Simulation summary

tetragonal Ag1 Cu1 Ge1 Hg1 Te4 [I-4] / r2SCAN / elastic modulus 48 GPa